Cd2Mg4S5Se in P3m1 (+4.5% shear strain between [11-20] and [0001]) was studied in r²SCAN, where its conduction-band effective mass equals 0.27 m0.

cubic LiHfIrGe in F-43m, No. 216 was studied in LDA, where its average volume per atom equals 14.5 A^3/atom.

trigonal TiCo₂IrSi₅ in P3m1, No. 156 ((0001)-plane biaxial strain: +0.5%) was studied in SevenNet-0 (machine-learned potential), where its E_strained − E_unstrained equals 0.390 meV/atom and its average in-plane stress (tensile positive) equals 0.891 GPa.

hexagonal TiPdGe in P-62m, No. 189 (+0.8% [0001] uniaxial strain) was studied in AM05, where its calculated E_gap equals 0.00 eV.

Within GGA-PBEsol, trigonal In₂AlN₂Sb in P-3m1, No. 164 is found to have an average volume per atom of 15.4 A^3/atom.

trigonal Pt₂In₃ in P-3m1, No. 164 (-4.5% [0001] uniaxial strain) was studied in vdW-DF-cx, where its mean density of states in a window of roughly ±0.2 eV centred on EF equals 0.242 states/eV per atom and its uniaxial stress (tension positive) equals -8.090 GPa.

triclinic C₆H₆Br₂N₂O in P-1, No. 2 was studied in rVV10 (remark: doubtful), where its conduction-band effective mass equals 3.60 m0.

Within HSE, rhombohedral HfTiNi₂Si₂ in R3m, No. 160 ((0001)-plane biaxial strain: -1.5%) is found to have a strain perpendicular to the (0001) plane of 0.996 %.

Within r²SCAN, rhombohedral Ga₅Al₃As₈ in R3m, No. 160 (+0.5% [11-20] uniaxial strain) is found to have a calculated E_gap of 1.17 eV.

Sc3SbSe2Te4 in Pm was studied in HSE06+D3 (remark: doubtful), where its k at 589 nm equals 0.140.

HgP2 in P63/mmc (+2% biaxial strain in the (0001) plane) was studied in HSE06+D3, where its strain perpendicular to the (0001) plane equals -0.485 %.

Within r²SCAN+rVV10, orthorhombic CdSnSeTe in Amm2, No. 38 is found to have an average volume per atom of 27.8 A^3/atom.

Within r²SCAN+D3(BJ), rhombohedral SnS₂ in R-3m, No. 166 ((10-10)-plane biaxial strain: +0.5%) is found to have an average volume per atom of 23.2 A^3/atom.

Within r²SCAN, triclinic Cd₂SnPbAs₂Sb₂ in P1, No. 1 is found to have a unit-cell parameter a of 6.395 Å, a lattice parameter b of 6.401 Å, a unit-cell edge length c of 7.737 Å, a density ρ of 6.051 g cm⁻³ and a mean nearest-neighbour distance of 2.705 Å.

Within GGA-PBEsol, Tl4CsH5 in R-3m is found to have a calculated E_gap of 0.00 eV.

Within GGA-PBEsol, hexagonal Sc₃RhPd₂Ga₃ in P-62m, No. 189 is found to have an average volume per atom of 16.5 A^3/atom.